breaking of the Si-N bond by HF2⁻(aq) in SiN_x modeled as the cluster SiF3-N(SiH3)2, no extra explicit H2O, [etchant] = 1 M, associative mechanism | ωB97M-V/SMD//B3LYP-D4 (remark: this method missed its lab check; with so few waters the barrier may be far off; ωB97M-V's Si-N barriers are far below those from measured etch rates) | gas-phase electronic part of the Gibbs energy barrier at 25 °C 98.7 kJ/mol | continuum solvation part of the Gibbs energy barrier at 25 °C -44.8 kJ/mol | zero-point part of the Gibbs energy barrier at 25 °C -6.2 kJ/mol | thermal enthalpy part of the Gibbs energy barrier at 25 °C -2.7 kJ/mol | entropic (-TΔS) part of the Gibbs energy barrier at 25 °C 7.4 kJ/mol
amorphous Ti60N15O25, melt-quenched | PBEsol (remark: a learned potential made the glass) | shortest distance from N to the nearest N 2.55 Å | shortest distance from N to the nearest O 2.41 Å | shortest distance from N to the nearest Ti 1.92 Å | shortest distance from O to the nearest O 2.39 Å | shortest distance from O to the nearest Ti 1.88 Å | shortest distance from Ti to the nearest Ti 2.51 Å
interstitial H near the interface of amorphous Al2O3 on SnO(001), d = 0.0 Å from interface 1 into SnO, 1 O bond(s) for q = +1, 1 Sn bond(s) for q = -1 | TASK (remark: one site in one model; one charge is only metastable; includes a wider rearrangement of the stack; the H stays a proton, with its electrons on the stack's own atoms; the same calculation in HSE06 missed its lab check) | transition level above valence band of SnO (+1/0) 0.72 eV
amorphous TiSi2O6, one Ar atom, at one cell's bottleneck, in a ring of 3 Ti, 3 Si and 6 O atoms, centred 2.11 Å from the nearest atom of the undisturbed glass, closest contact Ar to O 2.64 Å | r2SCAN+rVV10 (remark: not checked against measurements; a learned potential made the glass) | barrier to permeation (highest point of the easiest path through the glass, relative to the free gas) 1.48 eV | barrier to diffusion (highest point of the easiest path through the glass, relative to the lowest site) 1.76 eV | zero-point correction to the barrier to permeation 0.03 eV
F on O's site in amorphous In-Zn oxide (In:Zn = 1:2), at an O site originally bonded to Zn at 1.92 Å, Zn at 1.99 Å, Zn at 2.08 Å, In at 2.10 Å | DD-PBE0 (remark: a learned potential made the glass; not checked against measurements; one site in one model) | Fermi level, counted upwards from the conduction band minimum, at which the ion takes two electrons and parts into a neutral O vacancy and a distant ion (charge +1) 0.28 eV
a Si vacancy near the interface of SiO2 on relaxed Si0.5Ge0.5(001), 8.9 Å into the Si0.5Ge0.5 from interface 2, at a site bonded to 2 Ge + 2 Si | HISS (remark: one site in one model; a nearby site is lower; a lower state of another sort isn't counted; the same calculation in HSE06 missed its lab check) | effective correlation energy U (charge -3) 0.38 eV
RuCp2 on bare Co(0001), coverage 1.19 × 10¹⁴ cm⁻², molecular state | rev-vdW-DF2 (remark: partly dissociated, with a bond stretched by over 18%; at best metastable, as a reacted form is lower in r2SCAN+rVV10) | shortest bond from adsorbate Ru to surface Co 2.36 Å
Hf1 O4 Zr1 [Pc], Ta(Hf)-Sr(Hf) associate, polar orthorhombic phase, Hf and Zr in alternate (001) planes, charge 0, spin 1/2, about C1 symmetry, nucleus: Sr with 8 O at 2.32 to 3.05 Å, part of the defect, 2.33 Å from the atom with the most spin | HSE06 (remark: this charge is never the stable one; the sign means little, as η is near 1) | quadrupole coupling eQVzz/h of ⁸⁷Sr -40.6 MHz | field-gradient asymmetry η 0.92
SiH2Cl adsorbed on Si-terminated tetragonal MoSi2(112) precovered with 2.4 (CH3)3CN per nm², 1.65 nm² cell | optB88-vdW//rev-vdW-DF2 (remark: the same calculation in rev-vdW-DF2 missed its lab check on clean surfaces; an adsorbed state may be short-lived; the clean surface's cell may differ in width) | change in adsorption energy from the clean surface (positive if weaker) 0.31 eV
reaction CH3C(CH2)CH2* → tmm* + H* on Al/Cu-terminated η2-CuAl(001) (axes b < c < a), tmm: trimethylenemethane | optB88-vdW//rev-vdW-DF2 (remark: not checked against measurements) | reaction energy (each species adsorbed separately) -0.36 eV
(101)-oriented alpha-cristobalite SiO2 with 4.9 Q3 Si-OH surface sites per nm², band of the bend of OH bonded to Si (mixed with the Si-O stretch of OH bonded to Si; the lower in wavenumber of 2 such; one mode per cell) at the reacting site after the step O-Hf(C5H5)(OH)2* + H2O → O-Hf(OH)3* + CpH (earlier: HfCp(NMe2)3 binds at O-H and loses NMe2 as HNMe2, then H2O replaces the grafted group's NMe2 with OH, releasing HNMe2 (twice)), cell area 1.6 nm² | r2SCAN+rVV10 (remark: the product may have lower forms) | share of the named motion in the band 69 %
reaction Ru(C2H5)Cp(CO)2* → Ru(CH3CH)Cp(CO)2* + H* on Ru(10-15) precovered with 1.8 (Cp) per nm², surface cell area 1.69 nm² | RPBE//rev-vdW-DF2 (remark: the barrier may be far too high, as the path may not begin at the reactant's lowest pose; it binds differently on the clean surface) | energy of the transition state less that on the clean surface, both relative to the gas 0.30 eV
SiO2 on a 4H-SiC(1-100) substrate, O atom (bonded to 1 C at 1.45 Å and 1 Si at 1.63 Å with an angle of 118°; 2.6 Å from the defect's centre; 1.0 Å into the amorphous SiO2 from the interface) at a Si dangling bond (backed by three C) (charge -1; 0.2 Å into the 4H-SiC from the interface) in a stack | PBEsol ΔSCF on HSE06 geometries (remark: atoms' shifts narrowly missed their lab check; one small model of the interface) | core-level O 1s binding-energy shift (relative to the same atom without the defect) -1.10 eV | initial-state part of the O 1s shift (relative to the same atom without the defect) -0.81 eV | final-state (screening) part of the O 1s shift (relative to the same atom without the defect) -0.29 eV
a-InGaZnO4 obtained at a quenching rate of 270 K ps⁻¹, O atom (bonded to 1 In, 1 Ga and 2 Zn; 2.75 Å from the defect) at interstitial H (charge +1; as a hydroxyl; nearest metals Zn at 2.3 Å, Zn at 2.5 Å, Ga at 2.7 Å, Ga at 3.0 Å and In at 3.0 Å) | r2SCAN (remark: such values missed their lab check; a learned potential made the glass) | quadrupole coupling C_Q of ¹⁷O -3.13 MHz | field-gradient asymmetry η 0.59
α-PdCl2(110), reaction Pd(OCH3)2* → Pd vacancy + Pd(OCH3)2(g) at a top Pd atom (originally bonded to 4 Cl), 1.55 nm² cell | HSE06-D3(BJ)//r2SCAN+rVV10 (remark: not checked against measurements) | desorption energy of the etch product 5.33 eV
Ag [Fm-3m], F interstitial at the 1/2⟨110⟩ edge dislocation, b = 1/2⟨110⟩, line direction ⟨112⟩, slip plane (111), defect spacing of 9.9 Å along the line | RPBE on PBEsol geometries (remark: the same calculation in r2SCAN missed its lab check) | binding energy to the dislocation (positive if they attract) 0.61 eV